Computed values

crystal	system	functional	remark	result
α-cristobalite SiO2(101) with 4.9 single silanols per nm²	band of the Si-O stretch of OH bonded to Si (mixed with the bend of OH bonded to Si; motion of the slab's own bonds; 3 modes per cell) at the reacting site before the step Hf-O-H* + ZrCl4 → Hf-O-ZrCl3* + HCl (earlier: HfCl4 binds at O-H and loses Cl as HCl, then H2O replaces the grafted group's Cl with OH, releasing HCl (three times)), 1.6 nm² cell	r2SCAN+rVV10	-	mean length of the stretching bonds 1.619 Å; Cartesian force constant between the bond's two atoms (along the bond) 27.6 eV/Å²; share of the named motion in the band 59 %
hydroxylated α-Al2O3(0001), with 15.3 bridging OH per nm²	band of the Al-O stretch of OH bonded to two Al and Hf (mixed with the motion of the slab's own bonds; skeletal bend at Al bonded to six O; one mode per cell) at the reacting site before the step O-HfCl3* + H2O → O-HfCl2(OH)* + HCl (earlier: HfCl4 binds at O-H and loses Cl as HCl), 1.4 nm² cell	r2SCAN+rVV10	-	mean length of the stretching bonds 1.860 Å; Cartesian force constant between the bond's two atoms (along the bond) 7.1 eV/Å²
bare Si(001)-2×1	band of the Ge-Si stretch of SiH bonded to two Cl and Ge (mixed with the skeletal bend at SiH bonded to two Cl and Ge; one mode per cell) at the reacting site after the step SiH2Cl2(g) → SiHCl2* + H* (at the two atoms of one dimer (bare Ge and bare Ge)), 2.4 nm² supercell	rev-vdW-DF2	the product may have lower forms	mean length of the stretching bonds 2.372 Å
bare AlN(10-10)	band of the antisymmetric C-H stretch of CH3 bonded to Si (the lower in wavenumber of 2 such; 2 modes per cell) at the reacting site after the step SiMe3(NMe2) → SiMe3* + NMe2*, 0.9 nm² cell	rev-vdW-DF2	the product may have lower forms	mean length of the stretching bonds 1.102 Å